Simulation summary

Crystal & System & Theory & Remark & Result \\
\hline
gas-phase formation of Pt(CH3)2F4 and Al(CH3)2F from Pt(CH3)F5 and Al(CH3)3 via ligand exchange & - & PW6B95-D3(BJ)//ωB97X-D3(BJ) & not checked against measurements; a species has a lower, rearranged form; a lower saddle may exist; strong spin-orbit coupling is left out; a species is a high-lying triplet, not what would really form & activation enthalpy at 298 K relative to the separated reactants on the triplet surface -310.5 kJ/mol \\
gas-phase protolysis Pt(CH3)(NH2)2Cp + NH3 → Pt(NH2)3Cp + CH4 & - & ωB97M-V//ωB97X-D3(BJ) & this method missed its lab check on activation energies & enthalpy of activation at 298 K (singlet pathway, from separated reactants) 170.7 kJ/mol \\
gas-phase oxidative addition Rh(EtCp) + HF → RhH(EtCp)F & - & PBE0-D3(BJ)//ωB97X-D3(BJ) & the same calculation in ωB97M-V missed its lab check on activation energies & activation enthalpy at 298 K relative to the separated reactants on the triplet surface 32.0 kJ/mol \\
the gas-phase oxidative addition WCp2 + Cl2 → WCp2Cl2 & - & ωB97M-V//ωB97X-D3(BJ) & this method missed its lab check on activation energies; strong spin-orbit coupling is left out & activation enthalpy at 298 K relative to the separated reactants on the triplet surface -9.9 kJ/mol \\
gas-phase formation of CrH(O)2Cl and SiHCl3 from CrO2Cl2 and SiH2Cl2 via ligand exchange & - & ωB97M-V//ωB97X-D3(BJ) & not checked against measurements & enthalpy of activation at 298 K (singlet pathway, from separated reactants) 101.8 kJ/mol \\
gas-phase ligand exchange MoH2(EtCp)2 + Al(CH3)3 → MoH(EtCp)2(CH3) + AlH(CH3)2 & - & ωB97M-V//ωB97X-D3(BJ) & not checked against measurements & enthalpy of activation at 298 K (singlet pathway, from separated reactants) 141.2 kJ/mol \\
gas-phase protolysis MoO2(acac)2 + HN(CH3)2 → MoO2(N(CH3)2)(acac) + Hacac & Hacac: acetylacetone (enol), acac: acetylacetonate & ωB97M-V//ωB97X-D3(BJ) & this method missed its lab check on activation energies; the saddle lies below the separated products & enthalpy of activation at 298 K (singlet pathway, from separated reactants) 7.7 kJ/mol \\
homogeneous gas-phase protolytic reaction between Hf(OH)Cl3 and H2O producing Hf(OH)2Cl2 and HCl & - & r²SCAN-D4//ωB97X-D3(BJ) & the same calculation in ωB97M-V missed its lab check on activation energies; the saddle lies below the separated products & enthalpy of activation at 298 K (singlet pathway, from separated reactants) 7.0 kJ/mol \\